Simulation summary

HSE06+D3 predicts that TiClI₃ in P6₃mc (remark: doubtful: two programs disagree under rev-vdW-DF2) has a cell parameter a of 8.649 Å and a c lattice constant of 6.936 Å.

PBEsol gives Fe3CoPd2 in C2/m an electronic density of states near the Fermi level (within about 0.2 eV) of 0.828 states/eV per atom, a degree of spin polarisation around E_F of -64.69 %, a G_VRH of 71.06 GPa, a Young's modulus E in the Hill approximation of 190.6 GPa, a maximum spin magnetic moment on a single atom of 2.846 μ_B and a Poisson's ratio (Hill) of 0.341.

LAK gives BiSeI in P2₁/m (-1% biaxial strain in the (100) plane) an effective mass of electrons of 0.27 m₀.

LDA+U gives NiAgB2F8 in P-3m1 a total magnetic moment per atom of 0.12 μB per atom.

r2SCAN predicts that Zr₂TiWN₄ in C2/m (-1.5% biaxial strain in the (100) plane) has a cell parameter a of 10.33 Å, a b lattice parameter of 3.088 Å, a c lattice constant of 5.476 Å, a mass density of 9.107 g/cm3, a mean NN distance of 2.153 Å and a minimum first-shell distance around Zr of 2.222 Å.

SCAN+rVV10 predicts that Cs3NaTe4 in Immm (remark: doubtful: it includes the strain energy of another functional's geometry) has a formation energy from the elements of -0.93 eV atom⁻¹.

PET-MAD-S 1.6 (machine-learned potential) gives TcAuF₆ in R3̄ a volume per atom of 14.4 Å³/atom.

BEEF-vdW gives ScNi₆Bi in P4/mmm an electronic density of states near the Fermi level (within about 0.2 eV) of 0.580 states/eV per atom.

HSE06 gives LaAgSe in P4/nmm (remark: doubtful: it includes the strain energy of another functional's geometry) a formation energy from the elements of -1.04 eV atom⁻¹.

TPSSh predicts that LaCuSeSO₈ in P3m1 has a computed electronic band gap of 1.61 eV.

MACE-MPA-0 (machine-learned potential) gives SrPd5Ge2 in Immm (at 12 GPa) a volume per atom of 16.7 Å³/atom.

optB88-vdW predicts that USrO4 in R-3m has a computed min. direct gap of 2.224 eV.

HSE12s gives WIr8 in I4/mmm an electronic density of states near the Fermi level (within about 0.2 eV) of 0.562 states/eV per atom.

TM predicts that Li₂AgTaSeS₃ in Cc (remark: doubtful: it includes the strain energy of another functional's geometry) has a relative energy vs. the Cm ordering with 100% heteroatomic pairs of 146.0 meV atom⁻¹.

OFR2 predicts that Au3Ag2Zn in Cmmm (remark: doubtful: it includes the strain energy of another functional's geometry) has a formation energy from the elements of -0.11 eV atom⁻¹.

PBEsol gives La2Rh2SiGeN2 in Imma a volume per atom of 16.5 Å³/atom.

PET-OMat-S (machine-learned potential) gives Ba₂La₂O₅ in P2₁/c (-0.75% biaxial strain in the (001) plane) a volume per atom of 18.5 Å³/atom.

PBEsol+DMFT gives SrOsFeO6 in P-31m (remark: not the ground state) a max. long-lived d moment (PM state) of 2.945 μ_B and a maximum instantaneous local moment of a d shell of 3.197 μ_B.

PBEsol gives BiAgSe₂ in P4̄2₁m a G_VRH of 16.46 GPa, a Young's modulus E in the Hill approximation of 44.66 GPa, an elastic stiffness constant C11 of 76.72 GPa, an elastic stiffness constant C12 of 54.98 GPa and an elastic stiffness constant C13 of 43.39 GPa.

HSEsol predicts that NbCoCu₄ in F4̄3m (+1.5% biaxial strain in the (001) plane) has a computed electronic band gap of 0.00 eV.

HSE06 predicts that NiZnCl6 in R-3 has a computed min. direct gap of 1.518 eV.

r2SCAN predicts that Na₂HfF₆ in Immm has a formation energy from the elements of -3.62 eV atom⁻¹.

vdW-DF2 predicts that FeSi-type CrSi has an electronic density of states near the Fermi level (within about 0.2 eV) of 1.045 states/eV per atom.

PBEsol predicts that TaMoRu₂Ni₂Si₆ in Cm has an electronic density of states near the Fermi level (within about 0.4 eV) of 0.428 states/eV per atom.